Formula  Symmetry  Case  Theory  Computed band gap [eV]
Mg2ZrPbO6  R3  on the lattice of Mg2ZrSnO6  GGA-PBEsol  2.4